Calculated properties

We ran DFT (PBEsol) on Co2Al2SiGe [P4mm] (1 + 1 superlattice) and found that its formation energy per atom is -0.45 eV atom⁻¹.